DFT results

ωB97M-V//r2SCAN+rVV10 run on adsorbate-free InP(001) in the 2×4 mixed-dimer structure, neutral As atom on P's site, 2.77 nm² cell (remark: r2SCAN+rVV10 missed its lab check) finished: segregation energy from the seventh atomic layer to the top atomic layer (negative if favourable) = -0.25 eV, segregation energy from the seventh atomic layer to the third atomic layer (negative if favourable) = -0.11 eV, segregation energy from the seventh atomic layer to the fifth atomic layer (negative if favourable) = -0.04 eV
HSE06-D3(BJ)//r2SCAN+rVV10 run on adsorbate-free GaP(001) in the 2×4 mixed-dimer structure, neutral C atom on P's site, 2.36 nm² cell (remark: r2SCAN+rVV10 missed its lab check; includes a rearrangement of the surface; its electronic state is in doubt) finished: segregation energy from the seventh atomic layer to the top atomic layer (negative if favourable) = 0.39 eV
HSE06-D3(BJ)//r2SCAN+rVV10 run on adsorbate-free InP(001) in the 2×4 mixed-dimer structure, neutral Si atom on P's site, 2.77 nm² cell (remark: r2SCAN+rVV10 missed its lab check; a carrier lies partly on the slab's underside; its electronic state is in doubt) finished: segregation energy from the seventh atomic layer to the top atomic layer (negative if favourable) = -0.63 eV, segregation energy from the seventh atomic layer to the third atomic layer (negative if favourable) = -0.55 eV, segregation energy from the seventh atomic layer to the fifth atomic layer (negative if favourable) = -0.17 eV